First-principles data

[DFT (PBEsol)] YTa2N4 in Cmcm: net magnetization = 0.00 μB per atom
[r2SCAN meta-GGA] tetragonal Cr9Pt18C in I4/mmm, no spin: ρ_calc = 17.27 g cm⁻³, E_coh = 5.14 eV atom⁻¹, total DOS at the Fermi energy = 0.839 per eV per atom
[r2SCANh] Hg8Zn7VO16 in C2/m: highest magnetic moment on any atom = 0.79 Bohr magnetons, magnetisation μ0M = 0.00 T, min(E_non-FM) − EFM = -1 meV per magnetic atom
[the study of a defect in HSE06 (with r2SCAN's lattice and size correction)] monoclinic Ca3Si2O7 in P2_1/c, Ga_Si: donor level below the CBM (HSE06) = 5.08 eV, acceptor transition level of the defect above the valence band maximum (HSE06) = 1.19 eV, distance of the deepest charge transition level from the closer band edge, calculated with HSE06 = 1.19 eV
[r2SCAN meta-GGA] Ba2Ca2Cu3HgO8 in P4/mmm: mean atomic volume = 14.9 Å3/atom
[HSE06 hybrid DFT] rhombohedral Ge2Se3 in R-3m: calculated band-gap energy = 0.00 eV; vs measured: Ge2Se3 (amorphous): optical gap 1.8 eV
[r2SCAN meta-GGA] cubic Rb2LiYI6 in Fm-3m: ΔHf = -1.61 eV atom⁻¹
[HSE06 hybrid DFT] cubic Mg6SiO8 in Fm-3m: ΔHf = -2.82 eV atom⁻¹
[r2SCAN+rVV10] monoclinic ordered CuAlTe1.5Se0.5 in C2: calculated band-gap energy = 1.40 eV
[r2SCAN+rVV10] tetragonal Ca3Al2O6(1 0 0) surface in I4/mmm: surface energy per unit area = 1.29 J m-2
[r2SCAN meta-GGA] orthorhombic ordered Ga0.75Al0.25N(2 1 0) surface in Pmn2_1: surface energy per unit area = 2.00 J m-2
[r2SCAN meta-GGA] trigonal Fe3Al2Si in P-3m1: ΔHf = -0.20 eV atom⁻¹